First-principles data

Calculations on BaErCuS3 (space group Cmcm) with GW (G₀W₀@r2SCAN) (remark: 4f levels left out) yield a calculated Eg^dir of 2.64 eV.